At the hybrid DFT (HSE06) level, Sr3ScTa2O9 in P-3m1 shows a near-Fermi-level density of states (DOS, window half-width ≈ 0.4 eV) of 0.174 states/eV per atom. At the r²SCAN+rVV10 level, a neutral Rb vacancy (site 1 of 3) in Rb3BiF6 in R3 (simulation box of 30 atoms) shows a calculated largest gap near EF of 4.692 eV and a calculated energy gap between occupied and unoccupied states of 0.467 eV.